formula; space group; system; method; remark; mean electron effective mass [m_e]
Ga4Al2P3As3; Cm; +1% uniaxial strain along [010]; PBEsol; -; 0.09
AlGaO3; Pnma; -; r2SCAN+rVV10; -; 0.31
GaAl2N3; P3m1; -; PBEsol; -; 0.26
MgTeO4; Cmcm; -; mBJ; -; 0.64
AlB3N4; Pm; +1.8% shear strain between [100] and [010]; PBEsol; -; 0.62
Si2CO6; C222; at 7.5 GPa; AM05; -; 0.75
ordered MoS1.25Se0.75; Cm; (100) biaxial strain, ε = -3.6%; PBE+D3(BJ); doubtful; 0.44
Mg3SSeTe; Imm2; -; LDA; -; 0.20
RbScO2; P63/mmc; -3% biaxial strain in the (0001) plane; PBE; -; 0.62
ordered Zn0.5Cd0.5WO4; P2; uniaxial strain ∥ [100]: +1.6%, transverse dimensions constant; PBE; doubtful; 1.66
ordered Sn0.5Ge0.5S; Pmn21; -; r²SCAN; -; 0.38
alpha-aluminum oxide; -; (0001) biaxial strain, ε = -3.6%; PBE; -; 0.40
YAlN2; P3m1; -; PBE; -; 0.32
TiSnO4; Pnc2; -2.4% uniaxial strain along [010], other dimensions held; PBE; -; 1.17
Li4PbSe2I2; P4/mmm; -; LAK; -; 0.28
ZrSiC2; P63mc; -; PBEsol; -; 0.66
MgCo7O8; P3m1; -; LDA+U; not the ground state; 0.20
W4SeS7; Cm; -1.6% biaxial strain in the (100) plane; PBE+D3(BJ); doubtful; 0.46
sinoite (disilicon dinitride oxide); -; (010) biaxial strain, ε = +1.5%; r²SCAN; -; 0.44
MgPbZn4S6; R3m; -; PBEsol; -; 0.94
MnSe2O6; P21/c; [001] axis strained uniaxially by -1.5%; LAK; doubtful; 1.31
Ba2SrTi3O9; Cmmm; (001) biaxial strain, ε = +2%; PBEsol; -; 0.58
ordered WSe1.5Te0.5; P3m1; [11-20] axis strained uniaxially by -1%; rev-vdW-DF2; doubtful; 0.47
TiGeSi2O8; P3m1; at the lattice parameters of ZrGeSi2O8; revTPSS; -; 3.90